Simulation summary

formula & symmetry & theory & remark & ΔE$_f$ [eV atom⁻¹] & experimental value \\
\hline
Hf$_2$C & R$\bar{3}$m & r²SCAN & - & -0.80 & - \\
Ru$_4$WV$_5$ & P4/mmm & HSE & doubtful: it includes the strain energy of another functional's geometry & -0.34 & - \\
IrV$_2$Ti & Ama2 & r²SCAN & - & -0.58 & - \\
Zn$_3$MgS$_2$Te$_2$ & Pm & GGA-PBEsol & - & -0.64 & - \\
Y$_2$CaO$_2$ & I4/mmm & MACE-MPA-0 (machine-learned potential) & doubtful: it relaxed to a cell whose proportions differ from the given one's by over 8% & -2.40 & - \\
Mo$_3$Ti & Fm$\bar{3}$m & PET-OMat-S (machine-learned potential) & - & -0.11 & - \\
RuPd3Si3Ge & Pm & r²SCAN & - & -0.51 & - \\
CuIr$_2$Sr$_2$Si$_3$ & Amm2 & DFT-LDA & doubtful: it includes the strain energy of another functional's geometry & -0.72 & - \\
IrV$_2$Ti$_2$ & I4/mmm & PET-OMAD-S (machine-learned potential) & - & -0.44 & - \\
Si$_4$AsN$_3$O$_2$ & P1 & SevenNet-0 (machine-learned potential) & - & -1.15 & - \\
Sn$_2$Si$_7$C$_3$ & Cm & HSE & doubtful: it includes the strain energy of another functional's geometry & 0.45 & - \\
Bi$_2$GaZr$_6$ & P$\bar{6}$2m & LAK & doubtful: it includes the strain energy of another functional's geometry & -0.42 & - \\
BiNiZr & F$\bar{4}$3m & r²SCAN+rVV10 & - & -0.39 & - \\
Al$_4$Au$_2$PtAg & P2$_1$ & r²SCAN & - & -0.48 & - \\
Pt$_2$Ir & P$\bar{3}$m1 & vdW-DF-cx & doubtful: it includes the strain energy of another functional's geometry & 0.06 & - \\
Mg3RhZn8 & R3m & HSE & doubtful: it includes the strain energy of another functional's geometry & -0.20 & - \\
SnZn$_3$Pd$_4$La$_4$ & Pm & r²SCAN & - & -0.78 & - \\
CaNiAsN & P4/nmm & r²SCAN+rVV10 & - & -0.80 & - \\
SnHf$_2$S$_5$Se & Cm & r²SCAN+rVV10 & doubtful: it includes the strain energy of another functional's geometry & -1.39 & - \\
SnFeAg$_2$Se$_4$ & Pmn2$_1$ & r²SCAN & not the ground state; doubtful: it includes the strain energy of another functional's geometry & -0.30 & SnFeAg2Se4 (phase not stated): formation enthalpy = -252.4 kJ/mol, or -0.327 eV/atom (298 K, EMF of galvanic cells) \\
InSb$_2$Se & P$\bar{1}$ & HSE & doubtful: it includes the strain energy of another functional's geometry & -0.24 & - \\
RbSrSb & P4/nmm & HSE & - & -0.87 & - \\
Ru$_2$CuNi$_2$Co$_2$ & Pm & SevenNet-0 (machine-learned potential) & - & 0.14 & - \\
ScZr2Al & P4/mmm & rev-vdW-DF2 & doubtful: it includes the strain energy of another functional's geometry & -0.30 & - \\
Bi$_4$Se$_3$O$_4$ & Amm2 & GGA-PBEsol & - & -0.92 & - \\
Sc6Ru4Ir & Imm2 & r²SCAN & - & -0.63 & - \\
Bi$_2$GaIn & I$\bar{4}$2d & r²SCAN & - & -0.05 & - \\
NiNb$_2$ & I4/mcm & HSE & doubtful: it includes the strain energy of another functional's geometry & -0.12 & - \\
SrGeV$_2$O$_8$ & C2/m & GGA-PBEsol & - & -2.39 & - \\
Sc$_2$MgB$_6$ & P6/mmm & mBEEF & doubtful: it includes the strain energy of another functional's geometry & -0.62 & - \\
Rb3HCl2 & P-3m1 & GGA-PBEsol & - & -1.37 & - \\
Ga$_2$CaAsPO$_7$ & R3 & HSE & - & -2.03 & - \\